First-principles data

PF₃* on P-precovered Ir(111), 5.0 P nm⁻², 1.61 nm² surface supercell; optB88-vdW//rev-vdW-DF2 (remark: the same calculation in rev-vdW-DF2 missed its lab check on clean surfaces; the surface itself rearranges; the layer rearranges into a higher form than its reference, and a lower one may exist; the clean surface's cell may differ in width); change in E_ads with respect to the pristine surface (positive = less strongly bound) 0.54 eV
Mo((CH3)3CN) adsorbed on Mo(110) precovered with 10.7 O per nm², 1.12 nm² surface supercell; rev-vdW-DF2 (remark: this method missed its lab check on clean surfaces; the layer rearranges into a higher form than its reference, and a lower one may exist; a bond is so stretched that an adsorbate may be little more than its pieces; a ligand is bound by another atom than usual; the layer has a lower arrangement that the search missed); change in E_ads with respect to the pristine surface (positive = less strongly bound) 1.11 eV
Ru(dmbd)(CO)3 adsorbed on Ru(0001) precovered with 3.8 NH per nm², 1.59 nm² cell, dmbd: 2,3-dimethylbutadiene; RPBE//rev-vdW-DF2 (remark: the same calculation in rev-vdW-DF2 missed its lab check on clean surfaces; a ligand is bound by another atom than usual; an adsorbed state may be short-lived); change in E_ads with respect to the pristine surface (positive = less strongly bound) 0.84 eV
RuO4 adsorbed on Al-terminated RuAl(100) precovered with 22.3 Ru per nm², 1.07 nm² cell; rev-vdW-DF2 (remark: this method missed its lab check on clean surfaces; the program warned about an electronic state; it may split as it lands; the surface itself rearranges; the layer is metastable); change in E_ads with respect to the pristine surface (positive = less strongly bound) -0.58 eV
O₂* on O-precovered Rh(111), 11.9 O nm⁻², 1.01 nm² surface supercell; RPBE//rev-vdW-DF2 (remark: the same calculation in rev-vdW-DF2 missed its lab check on clean surfaces; an adsorbed state may be short-lived); change in E_ads with respect to the pristine surface (positive = less strongly bound) 1.47 eV
Ti(C₆H₆) on Si-terminated C54 TiSi₂(111) with 17.6 preadsorbed Si atoms per nm², 1.82 nm² surface supercell; rev-vdW-DF2 (remark: this method missed its lab check on clean surfaces; the surface itself rearranges; the layer rearranges into a lower form than its reference; an adsorbed state may be short-lived; the layer is metastable; the clean surface's cell may differ in width); change in E_ads with respect to the pristine surface (positive = less strongly bound) 0.11 eV
Si₂H₆ adsorbed on (112)-oriented, Si-terminated tetragonal MoSi₂ after prior adsorption of 12.1 O atoms/nm², 1.24 nm² surface supercell; r²SCAN+rVV10//rev-vdW-DF2 (remark: the same calculation in rev-vdW-DF2 missed its lab check on clean surfaces; the surface itself rearranges; the layer has a lower arrangement that the search missed; may include a further rebuilding of the surface; it binds differently on the clean surface); change in E_ads with respect to the pristine surface (positive = less strongly bound) -0.24 eV
AlH3(N(CH3)3) adsorbed on Al/Ni-terminated NiAl(110) precovered with 1.2 iPr-amd per nm², 1.64 nm² cell, iPr-amd: N,N'-diisopropylacetamidinate; r²SCAN+rVV10//rev-vdW-DF2 (remark: the same calculation in rev-vdW-DF2 missed its lab check on clean surfaces; the clean surface's cell may differ in width); change in E_ads with respect to the pristine surface (positive = less strongly bound) 0.41 eV
adsorbed SiH₂Cl₂ on CoSi(100) (mixed Co/Si termination, Cl precoverage 8.5 nm⁻²), 1.17 nm² surface supercell; optB88-vdW//rev-vdW-DF2 (remark: the same calculation in rev-vdW-DF2 missed its lab check on clean surfaces; the surface itself rearranges; it may split as it lands; an adsorbed state may be short-lived; it binds differently on the clean surface); change in E_ads with respect to the pristine surface (positive = less strongly bound) 1.18 eV